* AuCu8 [I4/mmm, tetragonal]: MS-B86bl near-Fermi-level density of states (DOS, window half-width ≈ 0.2 eV) 0.293 states/eV per atom
* Sn [P6/mmm, hexagonal]: hybrid DFT (HSE06) near-Fermi-level density of states (DOS, window half-width ≈ 0.2 eV) 0.436 states/eV per atom, mean Fermi speed 15.73 10⁵ m/s
* HfNiAgAl [F-43m, cubic], constrained to the TiNiAgAl lattice: DFT (PBEsol) near-Fermi-level density of states (DOS, window half-width ≈ 0.2 eV) 0.378 states/eV per atom, mean Fermi speed 3.073 10⁵ m/s, highest spin moment of any atom 0.000 μB
* ZrCo3 [Pm-3m, cubic]: DFT (r2SCAN) near-Fermi-level density of states (DOS, window half-width ≈ 0.2 eV) 0.994 states/eV per atom, mean Fermi speed 2.677 10⁵ m/s, spin polarization around the Fermi energy -92.32 %, C11 136.2 GPa, C12 202.1 GPa, C44 105.6 GPa
* TaNi6Cd [P4/mmm, tetragonal]: LAK near-Fermi-level density of states (DOS, window half-width ≈ 0.2 eV) 0.831 states/eV per atom
* Pt3HgIn2 [P4/mmm, tetragonal]: DFT (LDA) near-Fermi-level density of states (DOS, window half-width ≈ 0.2 eV) 0.451 states/eV per atom
* Sc6RuTe2 [P-62m]: OFR2 near-Fermi-level density of states (DOS, window half-width ≈ 0.2 eV) 0.997 states/eV per atom
* PtPdGe2 [Pmn21], +0.75% biaxial strain in the (001) plane: DFT (r2SCAN) near-Fermi-level density of states (DOS, window half-width ≈ 0.2 eV) 0.244 states/eV per atom, strain-induced change in total energy 1.190 meV per atom, mean in-plane stress (negative in compression) 1.577 GPa
* Ru2CuAl6 [Immm, orthorhombic]: DFT (r2SCAN) near-Fermi-level density of states (DOS, window half-width ≈ 0.2 eV) 0.470 states/eV per atom
* Sc2Au2Zn3 [C2/m, monoclinic], -2.4% equibiaxial strain in (100): DFT (PBEsol) near-Fermi-level density of states (DOS, window half-width ≈ 0.2 eV) 0.553 states/eV per atom, strain-induced change in total energy 9.633 meV per atom, mean in-plane stress (negative in compression) -3.771 GPa
* Sc3Cu4 [I4/mmm, tetragonal], -0.8% equibiaxial strain in (001): r2SCAN+rVV10 near-Fermi-level density of states (DOS, window half-width ≈ 0.2 eV) 0.529 states/eV per atom, spin polarization around the Fermi energy 31.70 %, highest spin moment of any atom 0.342 μB
* Nb3W [Immm, orthorhombic], constrained to the V3W lattice: DFT (r2SCAN) near-Fermi-level density of states (DOS, window half-width ≈ 0.2 eV) 0.695 states/eV per atom, mean Fermi speed 7.202 10⁵ m/s
* NiAg2CuIn2 [P3m1], -1.5% biaxial strain in the (0001) plane: DFT (PBEsol) near-Fermi-level density of states (DOS, window half-width ≈ 0.2 eV) 0.307 states/eV per atom, strain-induced change in total energy 5.129 meV per atom, mean in-plane stress (negative in compression) -3.406 GPa
* PdNi3 [I4/mmm, tetragonal]: r2SCAN+rVV10 near-Fermi-level density of states (DOS, window half-width ≈ 0.2 eV) 1.257 states/eV per atom, spin polarization around the Fermi energy -81.84 %, highest spin moment of any atom 0.870 μB
* BaCu2Ga [R-3m]: r2SCAN+D3(BJ) near-Fermi-level density of states (DOS, window half-width ≈ 0.2 eV) 0.477 states/eV per atom, mean Fermi speed 6.014 10⁵ m/s
* ZrPt2Se3Te3 [P3m1, trigonal]: r2SCAN+D3(BJ) near-Fermi-level density of states (DOS, window half-width ≈ 0.2 eV) 0.210 states/eV per atom, Voigt–Reuss–Hill shear modulus 28.83 GPa, VRH Young's modulus 70.73 GPa, C11 135.0 GPa, C12 37.93 GPa, C13 23.99 GPa